Computed values

compound	symmetry	system	theory	remark	result	experimental value
monoclinic yttrium oxide	-	-	r2SCAN+D3(BJ)	-	relative permittivity ε_r (electronic contribution, averaged over directions) 4.035; zero-frequency electronic refractive index (directional average) 2.009	refractive index 1.97 (B, at 589 nm); Y2O3 (Ia-3): electronic permittivity 3.72 (square of refractive index)
orthorhombic strontium zinc oxide Sr2ZnO3	Immm, #71	-	DFT-PBEsol	doubtful	relative permittivity ε_r (electronic contribution, averaged over directions) 4.530; zero-frequency electronic refractive index (directional average) 2.128	-
tetragonal ordered Sr0.5Ba0.5TiN2	P4mm, #99	-	DFT-PBEsol	doubtful	relative permittivity ε_r (electronic contribution, averaged over directions) 9.994; average κ_L at 300 K 6.943 W/(m K); κ_L perpendicular to c at 300 K 7.852 W/(m K); lattice contribution to the c-axis thermal conductivity at 300 K 5.125 W/(m K); mean κ_lat of the monoisotopic crystal at T = 300 K 6.985 W/(m K); zero-frequency electronic refractive index (directional average) 3.161	-
hexagonal B2Ba3O12Ti3	P-62m, #189	-	DFT-PBEsol	-	relative permittivity ε_r (electronic contribution, averaged over directions) 5.058; zero-frequency electronic refractive index (directional average) 2.249; Δn (n_e − n_o) 0.187	-
Ge4S5O3	P1	-	DFT-PBEsol	-	relative permittivity ε_r (electronic contribution, averaged over directions) 5.101; zero-frequency electronic refractive index (directional average) 2.259	-
orthorhombic potassium mercury aluminum sulfide KHg2AlS4	I222, #23	-	DFT-PBEsol	-	relative permittivity ε_r (electronic contribution, averaged over directions) 5.659; zero-frequency electronic refractive index (directional average) 2.379	-
tetragonal sodium mercury selenide Na2HgSe2	I4/mmm, #139	+1.6% biaxial strain in the (001) plane	DFT-PBEsol	-	relative permittivity ε_r (electronic contribution, averaged over directions) 4.564; zero-frequency electronic refractive index (directional average) 2.136; lowest zone-centre optic mode frequency (negative when imaginary) -25.80 cm⁻¹	-
trigonal Na2ZrF6 (sodium hexafluorozirconate)	P-31m, #162	-	DFT-PBEsol	-	relative permittivity ε_r (electronic contribution, averaged over directions) 2.104; zero-frequency electronic refractive index (directional average) 1.451; Δn (n_e − n_o) 0.007	-
Ba2Al3GaO8	P1	-	DFT-PBEsol	-	relative permittivity ε_r (electronic contribution, averaged over directions) 3.162; zero-frequency electronic refractive index (directional average) 1.778	-
monoclinic GeS12Si5	C2, #5	-	DFT (r2SCAN)	-	relative permittivity ε_r (electronic contribution, averaged over directions) 4.073; zero-frequency electronic refractive index (directional average) 2.018	-
rhombohedral AlBBa2MgO6	R3m, #160	-	PBEsol+D3(BJ)	-	relative permittivity ε_r (electronic contribution, averaged over directions) 3.654; zero-frequency electronic refractive index (directional average) 1.912; Δn (n_e − n_o) -0.047	-
hexagonal BrF2Rb	P63/mmc, #194	+2.25% shear strain between [0001] and [1-100]	DFT (r2SCAN)	-	relative permittivity ε_r (electronic contribution, averaged over directions) 2.111; zero-frequency electronic refractive index (directional average) 1.453	-